| compound | case | theory | remark | result |
|---|---|---|---|---|
| a-SiO2 with OH coverage of 4.1 nm⁻² | reacted SiF2 (inserted into a surface Si-O bond), θ = 0.69 nm⁻² | r2SCAN on r2SCAN+rVV10 geometries | one small patch, and a learned potential made the glass; the surface is metastable, as it has a lower form; other products may be lower | vacuum-level shift upon adsorption (vs. the adsorbate-free surface) 0.55 eV |
| clean Si(100)-p(2×2) with buckled dimers | C atom (bonded to 3 H and F) of intact adsorbed CH3F, θ = 0.85 nm⁻² | r2SCAN on r2SCAN+rVV10 geometries | - | ground-state QTAIM charge of C 0.31 e |